Relaxed structures from a DFT study of these cases:
- an O vacancy with added H near the interface of amorphous HfO2 on amorphous SiO2
- an O vacancy near the interface of amorphous HfO2 on amorphous SiO2

They can include metastable forms and reference structures, such as a clean host or a free molecule. Learned potentials proposed many of the starting structures, and made any amorphous part.

A periodic cell (HHf40O149Si35, charge +2, net moment 1 μB), relaxed in r2SCAN:
225
Lattice="11 0 0 0 11 0 0 0 24.3671" pbc="T T T"
O 7.014 3.702 0.102
Si 7.969 2.384 0.21
Hf 8.027 7.382 0.158
Hf 3.333 10.794 0.217
O 1.203 3.29 0.572
O 0.919 8.702 0.795
Hf 4.35 7.617 0.869
O 6.989 1.284 0.973
O 9.29 2.791 1.114
Hf 10.57 4.6 1.138
O 1.665 0.328 1.328
O 6.252 8.057 1.263
O 8.704 5.815 1.459
O 8.99 8.713 1.473
Hf 7.213 10.091 1.503
Hf 10.83 10.506 1.51
O 3.507 9.336 1.833
O 4.001 0.946 1.865
O 8.954 0.149 2.041
Hf 2.286 2.174 2.053
O 0.636 5.864 2.272
O 3.397 6.736 2.417
O 4.13 3.415 2.538
Hf 5.646 1.986 2.691
O 0.062 1.258 3.024
O 7.331 3.08 2.985
O 5.785 10.839 2.959
Hf 9.18 1.901 3.145
Hf 1.525 7.665 3.072
O 0.147 9.224 3.106
O 9.762 4.146 3.248
Hf 7.88 5.031 3.166
O 1.404 3.419 3.388
O 7.477 9.223 3.395
Hf 9.269 8.403 3.473
Hf 3.678 10.488 3.469
Hf 3.999 5.176 3.621
O 5.956 5.602 3.586
O 2.519 1.053 3.91
Hf 0.368 4.964 4.308
O 8.301 6.738 4.323
O 2.761 8.734 4.348
O 8.14 0.644 4.439
O 10.869 7.111 4.353
O 2.156 5.971 4.558
O 5.424 1.705 4.664
Hf 6.566 10.226 4.897
Hf 1.071 1.917 5.023
O 9.944 2.346 5.202
O 3.933 3.934 5.317
O 4.555 10.291 5.276
O 7.548 4.493 5.432
O 9.278 9.176 5.448
O 4.414 6.367 5.478
O 6.05 8.281 5.495
Hf 6.485 6.319 5.642
O 1.283 3.84 5.811
O 10.164 5.27 6.02
Hf 3.994 8.425 6.037
O 0.234 0.242 6.077
Hf 9.149 0.379 6.146
Hf 9.829 7.287 6.159
Hf 4.477 2.263 6.306
Hf 8.959 3.671 6.519
Hf 2.749 5.186 6.49
O 2.5 1.685 6.564
O 7.191 10.755 6.748
O 8.031 6.868 6.998
O 8.294 1.899 7.149
O 0.376 8.028 7.165
O 2.54 9.591 7.188
O 3.209 7.014 7.467
O 5.889 2.995 7.603
Hf 0.607 10.031 7.654
O 4.743 0.731 7.876
O 3.398 3.738 7.927
O 4.928 8.981 7.924
O 1.232 5.469 7.957
O 5.799 5.873 7.953
O 0.042 2.939 8.095
O 9.694 10.639 8.168
Hf 6.748 1.104 8.287
Hf 1.894 2.351 8.405
O 8.785 4.315 8.467
Hf 1.645 7.336 8.754
Hf 3.588 10.33 8.769
O 1.7 0.355 8.884
Hf 7.782 6.141 8.85
Hf 5.038 4.086 9.226
Hf 10.813 4.638 9.195
Hf 4.846 7.419 9.175
O 9.772 6.508 9.265
O 0.441 8.872 9.543
O 8.36 1.698 9.647
O 7.053 10.493 9.587
O 6.902 7.676 9.727
O 3.084 8.479 9.659
O 3.767 5.815 9.881
O 5.879 2.308 10.098
Hf 9.17 10.933 10.055
O 6.753 4.845 10.161
O 1.428 3.56 10.266
H 0.682 0.424 10.438
O 1.047 6.212 10.448
Hf 7.916 3.285 10.689
O 10.881 0.829 10.838
O 9.006 9.059 10.832
O 9.877 3.775 10.913
Hf 10.461 7.637 10.923
O 4.036 10.66 10.985
O 4.004 3.715 11.123
O 5.062 8.279 11.127
Hf 6.996 9.205 11.124
Hf 4.289 1.76 11.416
Hf 2.595 5.131 11.445
Hf 0.317 2.681 11.824
O 9.107 6.512 11.994
Si 4.214 9.364 11.989
O 7.813 10.998 11.994
O 2.349 1.749 12.246
O 7.865 2.574 12.487
O 0.498 7.85 12.569
O 5.59 1.383 12.796
O 1.022 4.283 12.942
O 3.016 8.887 12.916
Si 7.201 1.17 12.963
O 3.405 5.995 13.014
O 7.372 8.134 13.003
O 5.492 9.723 13.02
Si 8.524 7.007 13.394
O 0.258 1.853 13.623
Si 1.792 1.379 13.775
O 1.822 10.823 14.042
Si 0.189 7.564 14.122
Si 6.21 8.664 14.074
O 9.63 4.155 14.239
O 7.749 5.904 14.272
O 5.298 7.388 14.305
O 9.59 7.809 14.321
Si 0.227 4.52 14.416
Si 4.29 6.093 14.358
Si 2.39 9.374 14.35
O 7.577 0.855 14.495
O 5.068 4.676 14.548
O 0.49 6.081 14.635
O 2.748 2.15 14.8
O 1.172 8.525 14.95
Si 8.418 4.731 15.185
O 7.014 9.402 15.248
O 3.559 9.402 15.463
O 7.201 3.788 15.715
O 3.479 6.347 15.744
Si 7.685 10.846 15.736
O 0.674 3.792 15.769
Si 5.584 3.934 15.914
O 4.903 2.479 16.153
Si 3.363 2.01 16.304
O 9.199 10.852 16.323
O 9.185 5.352 16.457
O 3.091 0.521 16.833
O 0.288 1.404 16.864
O 6.782 0.32 16.975
Si 3.411 9.96 16.994
Si 0.871 2.919 17.115
O 5.065 4.833 17.174
Si 4.216 6.228 17.198
O 2.482 2.924 17.309
O 5.333 7.378 17.42
Si 10.004 0.635 17.512
O 4.77 9.879 17.779
O 2.399 9.049 17.858
Si 8.95 5.709 18.013
O 7.64 6.58 18.162
Si 6.194 10.426 18.175
O 9.138 1.802 18.272
O 3.113 6.489 18.351
O 0.144 3.469 18.459
O 10.214 6.545 18.544
O 7.058 9.087 18.484
Si 6.475 7.57 18.559
O 10.409 10.592 18.682
O 8.704 4.347 18.839
Si 2.613 7.907 19.01
Si 9.683 3.101 19.098
O 6.033 0.335 19.472
O 1.224 7.676 19.74
Si 10.697 7.248 19.908
O 5.936 7.189 20.043
O 3.66 8.413 20.157
Si 9.895 10.196 20.175
O 9.854 8.587 20.271
O 8.425 10.783 20.473
Si 7.032 0.554 20.699
O 9.695 2.869 20.717
O 7.216 2.139 20.837
O 10.543 6.182 21.126
Si 4.734 7.59 21.06
O 10.889 10.853 21.279
Si 8.376 2.884 21.671
O 3.954 6.302 21.664
O 6.316 10.995 22.026
O 7.841 4.358 22.062
O 5.406 8.513 22.242
O 0.964 1.862 22.649
Si 0.391 0.328 22.727
O 5.206 4.245 22.657
Si 10.655 6.582 22.689
O 2.585 4.132 22.757
Si 3.876 5.165 22.837
O 0.997 7.538 22.756
Si 6.142 9.749 23
O 8.542 2.058 23.082
O 1.689 10.285 23.091
Si 6.681 4.651 23.171
O 9.401 7.445 23.161
Si 1.965 2.829 23.504
O 6.739 6.181 23.615
O 10.751 5.315 23.704
Si 1.589 8.679 23.69
O 7.504 9.36 23.798
O 3.204 8.633 23.85
O 10.427 0.028 23.965
O 3.105 1.841 24.114
O 3.918 5.942 24.25
O 5.28 10.29 24.29

A periodic cell (HHf40O149Si35, charge +2, net moment 1 μB), relaxed in r2SCAN:
225
Lattice="11 0 0 0 11 0 0 0 24.3671" pbc="T T T"
O 7.038 3.707 0.102
Si 7.992 2.388 0.207
Hf 8.036 7.388 0.151
Hf 3.336 10.806 0.229
O 1.22 3.313 0.564
O 0.935 8.731 0.807
Hf 4.355 7.64 0.861
O 7.004 1.291 0.968
O 9.306 2.788 1.122
Hf 10.584 4.604 1.144
O 6.256 8.062 1.242
O 1.667 0.376 1.32
O 8.706 5.837 1.478
O 9.011 8.725 1.452
Hf 7.222 10.097 1.487
Hf 10.843 10.531 1.52
O 4.029 0.953 1.867
O 3.52 9.372 1.853
O 8.952 0.147 2.047
Hf 2.329 2.21 2.034
O 0.643 5.884 2.264
O 3.399 6.77 2.413
O 4.139 3.448 2.514
Hf 5.656 2.007 2.674
O 7.336 3.092 2.995
O 5.812 10.842 2.991
O 0.04 1.226 3.066
Hf 1.534 7.69 3.086
O 0.153 9.241 3.113
Hf 9.168 1.898 3.156
O 9.763 4.152 3.249
Hf 7.889 5.047 3.182
O 7.469 9.17 3.349
O 1.386 3.421 3.353
Hf 9.283 8.395 3.445
Hf 3.725 10.514 3.498
Hf 4.001 5.214 3.604
O 5.959 5.606 3.611
O 2.528 1.06 3.891
Hf 0.368 4.978 4.292
O 8.31 6.737 4.341
O 10.866 7.128 4.339
O 8.132 0.632 4.442
O 2.791 8.764 4.365
O 2.149 5.999 4.549
O 5.358 1.751 4.625
Hf 6.633 10.154 4.888
Hf 1.052 1.9 4.993
O 9.931 2.338 5.202
O 3.904 3.975 5.279
O 4.608 10.296 5.342
O 9.209 9.188 5.419
O 7.558 4.485 5.467
O 4.396 6.373 5.487
O 6.049 8.252 5.525
Hf 6.471 6.287 5.685
O 1.272 3.84 5.777
O 10.165 5.287 6.001
O 0.226 0.236 6.075
Hf 9.794 7.291 6.139
Hf 3.979 8.404 6.072
Hf 9.146 0.386 6.163
Hf 4.43 2.342 6.25
O 2.494 1.699 6.534
Hf 9.003 3.672 6.539
Hf 2.717 5.193 6.491
O 7.173 10.764 6.75
H 4.876 10.9 6.949
O 8.024 6.867 7.013
O 0.328 8.032 7.148
O 8.289 1.912 7.153
O 2.502 9.526 7.251
O 3.207 6.989 7.491
O 5.82 2.923 7.608
O 4.739 0.557 7.678
Hf 0.56 10.038 7.687
O 3.368 3.734 7.907
O 1.2 5.474 7.93
O 5.799 5.858 7.938
O 10.994 2.968 8.023
O 4.875 8.979 7.966
O 9.673 10.678 8.186
Hf 6.782 1.121 8.311
Hf 1.822 2.343 8.382
O 8.779 4.313 8.483
Hf 1.606 7.332 8.727
O 1.697 0.369 8.828
Hf 7.775 6.134 8.861
Hf 3.482 10.269 8.906
Hf 5.005 4.064 9.248
Hf 10.804 4.642 9.213
Hf 4.831 7.391 9.202
O 9.768 6.504 9.268
O 0.434 8.86 9.528
O 8.305 1.708 9.647
O 6.918 10.508 9.6
O 6.88 7.659 9.726
O 3.05 8.436 9.706
O 3.784 5.778 9.896
O 5.805 2.25 10.054
O 6.737 4.807 10.15
Hf 9.23 10.992 10.146
O 1.423 3.516 10.201
O 1.045 6.195 10.431
Hf 7.969 3.307 10.705
O 8.999 9.062 10.805
O 10.723 0.901 10.922
O 9.904 3.792 10.921
Hf 10.453 7.646 10.924
O 3.964 3.662 11.094
O 5.056 8.26 11.148
Hf 6.992 9.218 11.094
O 3.979 10.61 11.051
Hf 4.289 1.706 11.416
Hf 2.558 5.089 11.472
Hf 0.33 2.551 11.778
O 7.815 0.005 11.976
O 9.099 6.505 11.973
Si 4.214 9.318 12.048
O 2.368 1.737 12.255
O 7.838 2.584 12.489
O 0.499 7.846 12.561
O 5.589 1.362 12.798
O 1.049 4.28 12.902
Si 7.202 1.167 12.958
O 3.431 5.962 13.001
O 7.379 8.13 12.992
O 3.025 8.829 12.977
O 5.494 9.713 13.048
Si 8.524 6.996 13.38
O 0.298 1.877 13.653
Si 1.821 1.382 13.792
Si 0.193 7.551 14.115
Si 6.232 8.646 14.078
O 1.858 10.823 14.058
O 9.644 4.151 14.227
O 7.755 5.89 14.258
O 5.314 7.372 14.305
O 9.593 7.79 14.309
Si 0.251 4.498 14.37
Si 4.307 6.076 14.352
Si 2.387 9.364 14.387
O 7.589 0.837 14.482
O 5.086 4.663 14.555
O 0.506 6.065 14.607
O 2.795 2.145 14.806
O 1.15 8.525 14.96
Si 8.439 4.729 15.177
O 7.039 9.382 15.252
O 3.549 9.388 15.507
O 0.695 3.792 15.744
O 7.225 3.788 15.722
O 3.492 6.34 15.736
Si 7.692 10.836 15.73
Si 5.609 3.936 15.926
O 4.928 2.486 16.185
Si 3.387 2.018 16.318
O 9.201 10.854 16.331
O 9.2 5.363 16.447
O 3.112 0.533 16.859
O 0.296 1.41 16.859
O 6.768 0.313 16.952
Si 3.411 9.97 17.027
Si 0.88 2.929 17.095
O 5.09 4.849 17.177
Si 4.234 6.239 17.189
O 2.49 2.935 17.307
O 5.351 7.392 17.405
Si 10.013 0.643 17.51
O 4.766 9.877 17.821
O 2.388 9.071 17.893
Si 8.962 5.716 18.003
O 7.654 6.591 18.156
Si 6.2 10.433 18.17
O 9.145 1.808 18.27
O 3.134 6.508 18.345
O 0.148 3.482 18.437
O 10.224 6.549 18.545
Si 6.489 7.583 18.548
O 7.074 9.099 18.476
O 10.421 10.604 18.685
O 8.71 4.356 18.831
Si 2.622 7.912 19.021
Si 9.694 3.112 19.084
O 6.06 0.357 19.459
O 1.241 7.654 19.757
Si 10.708 7.247 19.91
O 5.949 7.207 20.034
O 3.665 8.419 20.172
Si 9.91 10.204 20.176
O 9.877 8.594 20.273
O 8.438 10.782 20.483
Si 7.048 0.56 20.696
O 9.712 2.88 20.706
O 7.234 2.144 20.844
O 10.548 6.185 21.133
Si 4.75 7.596 21.057
O 10.898 10.865 21.284
Si 8.398 2.891 21.666
O 3.98 6.302 21.662
O 6.316 -0.001 22.015
O 7.858 4.362 22.059
O 5.416 8.514 22.25
Si 0.398 0.342 22.731
O 0.984 1.872 22.651
O 5.22 4.244 22.668
Si 10.658 6.591 22.692
O 2.601 4.147 22.754
Si 3.896 5.173 22.838
O 1.004 7.544 22.773
Si 6.146 9.758 22.996
O 8.57 2.068 23.08
O 1.695 10.298 23.095
Si 6.7 4.651 23.169
O 9.407 7.462 23.155
Si 1.982 2.844 23.501
O 6.758 6.182 23.607
O 10.742 5.326 23.713
Si 1.591 8.696 23.695
O 7.511 9.374 23.794
O 3.207 8.654 23.858
O 10.436 0.047 23.972
O 3.125 1.867 24.128
O 3.936 5.958 24.25
O 5.285 10.301 24.288

A periodic cell (HHf40O149Si35, charge +2, net moment 1 μB), relaxed in r2SCAN:
225
Lattice="11 0 0 0 11 0 0 0 24.3671" pbc="T T T"
O 7.059 3.685 0.138
Si 8.031 2.375 0.221
Hf 8.019 7.386 0.182
Hf 3.345 10.799 0.206
O 1.228 3.319 0.565
Hf 4.356 7.618 0.846
O 0.947 8.722 0.827
O 7.039 1.266 0.95
O 9.338 2.772 1.146
Hf 10.589 4.596 1.153
O 6.249 8.093 1.256
O 1.684 0.366 1.353
O 8.716 5.803 1.458
O 8.988 8.693 1.496
Hf 7.241 10.098 1.508
Hf 10.863 10.526 1.554
O 4.042 0.956 1.838
O 3.566 9.366 1.803
Hf 2.353 2.221 2.033
O 8.971 0.139 2.085
O 0.619 5.885 2.291
O 3.397 6.758 2.403
O 4.148 3.438 2.504
Hf 5.674 1.99 2.653
O 7.359 3.058 2.985
O 5.837 10.859 2.956
O 0.052 1.205 3.106
Hf 7.89 5.014 3.15
Hf 1.526 7.669 3.092
O 0.142 9.213 3.127
Hf 9.184 1.879 3.199
O 9.767 4.141 3.273
O 1.385 3.428 3.353
O 7.492 9.22 3.407
Hf 3.716 10.508 3.45
Hf 9.274 8.389 3.503
Hf 4.009 5.199 3.602
O 5.968 5.6 3.556
O 2.567 1.095 3.893
Hf 0.357 4.979 4.323
O 8.302 6.714 4.315
O 2.775 8.764 4.313
O 10.873 7.116 4.411
O 8.165 0.626 4.514
O 5.425 1.732 4.616
O 2.161 5.994 4.554
Hf 6.617 10.212 4.923
Hf 1.072 1.917 4.99
O 9.944 2.347 5.244
O 4.608 10.274 5.232
O 3.902 3.956 5.27
O 7.542 4.468 5.423
O 4.445 6.356 5.471
O 6.092 8.267 5.468
O 9.262 9.147 5.49
Hf 6.519 6.319 5.609
O 1.274 3.862 5.788
Hf 4.018 8.417 6.009
O 0.271 0.225 6.061
O 10.152 5.268 6.061
Hf 9.187 0.363 6.237
Hf 4.453 2.28 6.234
Hf 9.862 7.297 6.23
O 2.473 1.727 6.529
Hf 8.941 3.659 6.525
Hf 2.746 5.183 6.478
O 7.228 10.692 6.848
O 8.029 6.828 7.017
O 8.279 1.891 7.189
O 0.444 8.061 7.177
O 2.67 9.624 7.151
O 3.205 6.997 7.453
O 4.719 0.736 7.643
O 5.896 2.972 7.556
Hf 0.766 10.079 7.651
O 4.988 8.883 7.835
O 3.417 3.717 7.918
O 1.252 5.456 7.974
O 5.801 5.83 8.001
O 0.058 2.916 8.081
O 9.841 10.689 8.194
Hf 6.65 1.112 8.264
Hf 1.902 2.326 8.403
O 8.768 4.264 8.517
Hf 1.66 7.326 8.767
Hf 3.815 10.335 8.763
O 1.892 0.359 8.857
Hf 7.79 6.147 8.891
Hf 5.07 4.124 9.186
Hf 10.83 4.616 9.192
O 9.801 6.509 9.177
Hf 4.817 7.397 9.163
O 3.111 8.5 9.604
O 0.467 8.893 9.559
O 8.237 1.415 9.669
O 6.837 7.709 9.693
O 5.86 10.553 9.817
O 3.74 5.797 9.875
O 5.915 2.368 10.023
Hf 9.479 10.945 10.141
O 1.457 3.535 10.241
O 6.805 4.824 10.188
O 1.031 6.222 10.482
Hf 7.974 3.206 10.555
O 8.894 9.053 10.585
O 9.912 3.72 10.873
Hf 10.424 7.677 10.855
O 10.935 0.855 10.954
O 4.024 3.656 11.043
Hf 6.866 9.263 11.035
O 4.976 8.214 11.215
Hf 4.368 1.731 11.339
Hf 2.58 5.063 11.439
O 3.541 10.497 11.385
H 2.583 10.618 11.527
Hf 0.352 2.583 11.807
O 9.07 6.522 11.89
O 7.846 10.915 11.868
Si 4.126 9.137 12.219
O 2.459 1.808 12.252
O 7.949 2.498 12.371
O 0.356 8.059 12.536
O 5.673 1.288 12.693
Si 7.28 1.109 12.859
O 1.044 4.288 12.913
O 7.301 8.114 12.898
O 3.462 5.888 12.992
O 5.399 9.684 13.127
O 2.989 8.57 13.17
Si 8.457 6.979 13.289
O 0.37 1.817 13.652
Si 1.911 1.383 13.77
O 2.062 10.799 13.899
Si 0.08 7.662 14.076
Si 6.231 8.605 14.075
O 9.653 4.178 14.223
O 7.716 5.85 14.163
O 5.328 7.325 14.33
O 9.472 7.788 14.267
O 7.669 0.756 14.38
Si 0.248 4.584 14.358
Si 4.303 6.035 14.359
O 0.483 6.17 14.498
Si 2.334 9.334 14.474
O 5.073 4.623 14.586
O 2.825 2.135 14.841
O 0.97 8.663 14.98
Si 8.421 4.751 15.146
O 7.091 9.328 15.211
O 3.439 9.355 15.637
O 7.23 3.799 15.73
O 0.713 3.901 15.736
O 3.478 6.328 15.734
Si 7.703 10.806 15.675
Si 5.613 3.941 15.97
O 4.92 2.504 16.274
O 9.178 10.864 16.349
Si 3.374 2.038 16.369
O 9.167 5.441 16.399
O 6.687 0.29 16.818
O 0.249 1.484 16.811
O 3.062 0.559 16.913
Si 0.85 2.994 17.071
Si 3.351 10 17.133
O 5.113 4.897 17.196
Si 4.233 6.276 17.187
O 2.455 2.975 17.315
O 5.334 7.449 17.38
Si 10 0.687 17.501
O 4.721 9.93 17.908
Si 8.937 5.76 17.968
O 2.334 9.118 18.018
O 7.648 6.66 18.124
Si 6.186 10.487 18.121
O 9.114 1.837 18.259
O 3.139 6.546 18.345
O 0.102 3.535 18.407
O 7.06 9.157 18.44
O 10.213 6.552 18.538
Si 6.476 7.64 18.523
O 10.463 10.668 18.675
O 8.657 4.387 18.768
Si 9.649 3.157 19.06
Si 2.609 7.91 19.085
O 6.144 0.483 19.359
O 1.238 7.584 19.806
Si 10.687 7.242 19.914
O 5.947 7.25 20.007
O 3.649 8.406 20.236
O 9.889 8.621 20.223
Si 9.938 10.232 20.155
O 8.473 10.827 20.442
Si 7.072 0.582 20.655
O 9.679 2.944 20.681
O 7.223 2.157 20.902
O 10.486 6.194 21.141
Si 4.765 7.575 21.075
O 10.906 10.858 21.297
O 4.024 6.25 21.642
Si 8.397 2.923 21.686
O 6.315 10.912 21.903
O 7.843 4.385 22.098
O 5.441 8.454 22.286
O 0.958 1.866 22.663
O 2.592 4.125 22.726
O 5.215 4.204 22.721
Si 10.625 6.59 22.703
Si 0.388 0.332 22.753
Si 3.891 5.143 22.838
O 0.961 7.556 22.778
Si 6.161 9.744 22.974
O 8.62 2.096 23.089
O 1.688 10.292 23.112
Si 6.687 4.638 23.222
O 9.367 7.449 23.164
Si 1.97 2.837 23.497
O 10.74 5.323 23.718
O 6.71 6.163 23.688
Si 1.585 8.685 23.706
O 3.202 8.628 23.838
O 7.514 9.381 23.801
O 10.434 0.03 23.999
O 3.112 1.86 24.116
O 3.89 5.941 24.238
O 5.275 10.343 24.213

A periodic cell (HHf40O149Si35, charge +1), relaxed in r2SCAN:
225
Lattice="11 0 0 0 11 0 0 0 24.3671" pbc="T T T"
O 7.041 3.698 0.09
Si 8.008 2.385 0.188
Hf 8.049 7.376 0.157
Hf 3.323 10.777 0.207
O 1.213 3.287 0.567
O 0.835 8.731 0.6
O 7.037 1.266 0.924
Hf 4.356 7.628 0.875
O 9.325 2.806 1.084
Hf 10.606 4.623 1.144
O 6.269 8.046 1.247
O 1.645 0.288 1.285
O 9.047 8.716 1.438
Hf 10.833 10.405 1.385
O 8.726 5.819 1.461
Hf 7.273 10.094 1.489
O 3.473 9.311 1.842
O 4.004 0.914 1.85
O 9.027 0.157 2.009
Hf 2.253 2.128 2.061
O 0.638 5.896 2.292
O 3.443 6.727 2.435
O 4.18 3.399 2.49
Hf 5.679 1.973 2.641
O 5.862 10.822 2.917
O 0.179 1.435 2.959
O 7.392 3.036 2.958
O 0.21 9.158 3.028
Hf 9.255 1.903 3.116
O 9.816 4.138 3.24
Hf 7.899 4.999 3.163
Hf 1.635 7.646 3.183
O 7.567 9.182 3.344
O 1.545 3.5 3.404
Hf 9.35 8.325 3.458
Hf 3.747 10.48 3.472
Hf 4.018 5.113 3.62
O 5.982 5.55 3.582
O 2.576 1.042 3.913
Hf 0.385 5.004 4.328
O 8.366 6.675 4.316
O 8.212 0.624 4.414
O 10.941 7.123 4.447
O 2.804 8.764 4.395
O 5.433 1.714 4.594
O 2.203 5.999 4.568
Hf 6.699 10.15 4.876
Hf 1.147 2.009 4.99
O 9.992 2.351 5.215
O 4.711 10.217 5.197
O 3.914 3.921 5.288
O 7.569 4.43 5.411
O 9.307 9.113 5.397
O 4.488 6.322 5.536
O 6.187 8.214 5.456
Hf 6.545 6.263 5.67
O 0.325 0.214 5.755
O 1.28 3.901 5.826
O 10.16 5.272 6.037
Hf 9.229 0.397 6.126
Hf 4.136 8.393 6.074
Hf 9.863 7.298 6.242
Hf 4.518 2.242 6.261
Hf 8.975 3.642 6.522
Hf 2.783 5.191 6.532
O 2.513 1.702 6.554
O 7.34 10.654 6.761
O 8.066 6.796 7.045
O 2.826 9.656 7.106
O 8.368 1.851 7.214
O 0.45 8.123 7.195
Hf 0.948 10.142 7.275
O 3.18 7.019 7.469
O 4.829 0.624 7.555
O 5.944 2.9 7.578
O 3.46 3.742 7.903
O 5.056 8.838 7.871
O 9.991 10.566 7.912
O 1.254 5.504 7.991
O 5.842 5.79 8.018
O 0.166 2.872 8.173
Hf 6.715 0.979 8.275
Hf 2.058 2.28 8.485
O 8.851 4.232 8.47
O 1.793 0.283 8.759
Hf 1.625 7.395 8.786
Hf 7.786 6.061 8.937
Hf 3.834 10.408 8.877
Hf 5.114 3.994 9.228
Hf 10.877 4.577 9.192
O 9.808 6.476 9.224
Hf 4.859 7.398 9.211
O 3.092 8.516 9.578
O 8.471 1.102 9.723
O 0.348 8.981 9.683
O 6.013 10.514 9.678
O 6.882 7.614 9.776
Hf 9.898 10.654 9.846
O 3.795 5.787 9.895
O 6.052 2.237 10.032
O 6.891 4.662 10.168
O 1.479 3.598 10.333
Hf 7.99 2.956 10.541
O 1.06 6.275 10.499
O 8.916 9.119 10.619
O 9.902 3.647 10.863
Hf 10.384 7.595 10.914
O 0.198 0.776 10.975
Hf 6.898 9.33 11.041
H 1.055 0.325 11.052
O 4.087 3.67 11.095
O 4.99 8.313 11.181
O 3.686 10.607 11.188
Hf 4.226 1.685 11.339
Hf 2.665 5.099 11.415
Hf 0.348 2.72 11.901
O 8.981 6.555 11.95
Si 4.068 9.308 12.093
O 7.595 10.823 12.16
O 2.382 1.872 12.305
O 7.938 2.419 12.391
O 0.308 7.958 12.589
O 5.547 1.426 12.749
Si 7.122 1.13 12.976
O 0.98 4.331 12.994
O 3.437 5.918 13.032
O 7.211 8.136 12.953
O 2.904 8.671 13.005
O 5.252 9.729 13.184
Si 8.367 7.023 13.349
O 0.298 1.833 13.682
Si 1.844 1.401 13.806
O 1.973 10.831 13.941
Si 0.018 7.647 14.139
Si 6.114 8.678 14.086
O 7.67 5.859 14.216
O 9.609 4.159 14.269
O 9.41 7.816 14.318
Si 0.191 4.594 14.447
Si 4.28 6.057 14.395
O 5.279 7.355 14.404
Si 2.3 9.333 14.372
O 7.47 0.941 14.543
O 5.051 4.64 14.614
O 0.395 6.171 14.638
O 2.756 2.162 14.871
O 0.961 8.662 14.962
Si 8.373 4.747 15.174
O 6.974 9.426 15.226
O 3.417 9.321 15.536
Si 7.63 10.87 15.721
O 7.192 3.795 15.771
O 0.681 3.883 15.799
O 3.434 6.295 15.773
Si 5.574 3.916 15.978
O 4.902 2.461 16.252
O 9.165 10.885 16.269
Si 3.357 2.002 16.369
O 9.138 5.422 16.423
O 0.256 1.446 16.827
O 3.053 0.511 16.876
O 6.772 0.308 17.009
Si 3.348 9.944 17.034
Si 0.856 2.951 17.108
O 5.046 4.826 17.232
Si 4.183 6.212 17.221
O 2.459 2.925 17.354
O 5.294 7.371 17.435
Si 9.971 0.662 17.458
O 4.74 9.863 17.764
O 2.349 9.069 17.948
Si 8.923 5.73 17.99
O 9.11 1.82 18.236
O 7.61 6.586 18.173
Si 6.157 10.412 18.185
O 3.087 6.489 18.379
O 0.122 3.485 18.453
O 10.189 6.561 18.526
O 7.018 9.077 18.51
Si 6.437 7.562 18.568
O 10.373 10.602 18.618
O 8.681 4.358 18.799
Si 9.657 3.113 19.066
Si 2.587 7.896 19.056
O 5.985 0.315 19.489
O 1.202 7.634 19.774
Si 10.662 7.246 19.902
O 5.909 7.167 20.051
Si 9.884 10.218 20.121
O 3.638 8.405 20.198
O 9.847 8.609 20.243
O 8.413 10.796 20.438
Si 7.013 0.547 20.692
O 9.671 2.874 20.681
O 7.194 2.133 20.827
O 10.472 6.177 21.112
Si 4.726 7.579 21.08
O 10.897 10.896 21.194
Si 8.363 2.882 21.646
O 3.951 6.29 21.679
O 7.83 4.355 22.035
O 6.326 10.985 22.031
O 5.418 8.501 22.248
Si 0.415 0.345 22.648
O 0.978 1.883 22.608
O 1.03 7.52 22.641
O 5.211 4.239 22.672
Si 10.665 6.587 22.668
O 2.597 4.13 22.767
Si 3.883 5.16 22.857
Si 6.147 9.739 23.008
O 1.72 10.299 22.974
O 8.562 2.064 23.052
Si 6.693 4.648 23.166
O 9.43 7.463 23.163
Si 1.972 2.823 23.503
O 6.767 6.178 23.597
Si 1.597 8.691 23.562
O 10.783 5.336 23.7
O 3.198 8.634 23.829
O 7.519 9.356 23.789
O 10.439 0.036 23.872
O 3.101 1.816 24.096
O 3.932 5.946 24.262
O 5.275 10.266 24.29
